Calculated properties

formula & case & method & remark & result \\
\hline
methyl-functionalized amorphous SiO2 (model of SiOCH) with 2.8 Si-CH3/nm² and 1.4 OH/nm² & reaction O-H* + Ru(EtCp)2 → O-Ru(EtCp)* + EtCpH (Ru(EtCp)2 = bis(ethylcyclopentadienyl)ruthenium) at a full inhibitor layer of 1,3-diisopropylimidazol-2-ylidene (bound by IiPr + H* → C9H17N2*; 0.7 per nm²), supercell area of 1.45 nm² & HSE06-D3(BJ)//r²SCAN+rVV10 & not checked against measurements; one patch of a glass that a learned potential made; the slab may have a lower form & transition-state energy relative to the separated reactants 2.23 eV; activation energy E_a referenced to the adsorbed state 3.13 eV; E_TS(inhibited) − E_TS(uninhibited), each at its best site 0.99 eV; reaction energy from the separated reactants to the adsorbed products 1.56 eV; overall energy change of reaction from isolated reactants to isolated products 2.75 eV \\
amorphous Si3N4 with surface densities of 4.3 NH2 and 4.3 NH per nm² & reaction [C2H2O2]H* + RuO4 → [C2H2O2]ORuO2(OH)* at a full inhibitor layer of acetic acid (bound by AcOH + NH2* → C2H3O2* + NH3; 4.3 per nm²), less one molecule per cell,, supercell area of 1.16 nm² & r²SCAN+rVV10 & not checked against measurements; its edge-sharing tetrahedra may be unusually reactive; one patch of a glass that a learned potential made; the slab has a lower form & transition-state energy relative to the separated reactants 0.69 eV; activation energy E_a referenced to the adsorbed state 1.37 eV; reaction energy from the separated reactants to the adsorbed products -1.00 eV \\
Ru (0001), bare & reaction Ru(C6H6)(chd) → C12H13Ru* + H* (by C-H scission; Ru(C6H6)(chd) = (benzene)(1,3-cyclohexadiene)ruthenium) at a full inhibitor layer of acetylacetone (enol) (bound by Hacac → C5H7O2* + ½ H2; 2.5 per nm²), supercell area of 1.57 nm² & rev-vdW-DF2//r²SCAN+rVV10 & not checked against measurements; an unconfirmed saddle; the inhibitors move aside, over an unknown barrier & transition-state energy relative to the separated reactants 0.44 eV; activation energy E_a referenced to the adsorbed state 1.20 eV; E_TS(inhibited) − E_TS(uninhibited), each at its best site 3.06 eV \\